DFT results

Q: What does DFT (PBEsol) give for stannite copper zinc germanium sulfide?
A: The cell parameter a is 5.257 Å and the c is 10.54 Å.
Experimentally, it has a = 5.342 Å (reported as stannite, Cu/Zn disorder likely, X-ray diffraction).

Q: What does PW91 give for the CaCl<sub>2</sub> (111) surface (Fm-3m) (slab thickness = 3.8 Å) (remark: doubtful: it includes the strain energy of another functional's geometry)?
A: The γ<sub>surf</sub> is 0.15 J/m^2.

Task: estimate the LAK result for ordered Mg<sub>0.25</sub>Cd<sub>0.75</sub>S (P2<sub>1</sub>/m).
Answer: calculated largest gap near E<sub>F</sub> 1.536 eV and calculated occupied-unoccupied gap 1.536 eV

Task: estimate the DFT (PBE) result for a freestanding sheet of InS.
Answer: calculated largest gap near E<sub>F</sub> 2.022 eV and calculated occupied-unoccupied gap 2.022 eV

Task: estimate the DFT (PBEsol) result for stannite-type Cu<sub>2</sub>CdSnTe<sub>4</sub>.
Answer: calculated largest gap near E<sub>F</sub> 0.367 eV and calculated occupied-unoccupied gap 0.000 eV

Task: estimate the DFT (r2SCAN) result for TiTaNbAl9 (Cm).
Answer: E<sub>form</sub> -0.43 eV atom⁻¹

Task: estimate the PET-OMat-S (machine-learned potential) result for a neutral vacancy on the nickel sublattice in L12 Ni<sub>3</sub>Fe (32-atom supercell, Ni-rich conditions).
Answer: defect formation energy 1.76 eV

Q: What does DFT (PBE) give for a neutral Hf vacancy (site 2 of 2) in Hf3ZrO8 (I-42m) (48-atom cell)?
A: The M<sub>tot</sub> per cell is 4 μ_B and the largest on-site spin moment is 0.602 μ_B.

Task: estimate the DFT (PBEsol) result for a neutral vacancy on the arsenic sublattice (site 1 of 2) in Mg<sub>6</sub>As<sub>2</sub>BiSb (C2) (30 atoms per supercell) (remark: doubtful: the moment doesn't fit the electron count, so bands are partly filled on this k-mesh).
Answer: M<sub>tot</sub> per cell 0.542 μ_B and largest on-site spin moment 0.108 μ_B

Q: What does PBEsol+U give for the rock-salt ZnO (110) surface (slab thickness = 10.7 Å) (remark: doubtful: it includes the strain energy of another functional's geometry)?
A: The γ<sub>surf</sub> is 1.66 J/m^2.

Task: estimate the DFT (PBE) result for the (11-20) surface of rhombohedral Bi (R-3m) (13.7 Å film).
Answer: workfunction 4.04 eV
Measurements on Bi (R-3m) find a work function of 4.31 eV (298 K, photoelectric).

Task: estimate the DFT (PBE) result for the (0001) surface of Sr3GaN3 (P63/m) (13.4 Å film).
Answer: IP 3.39 eV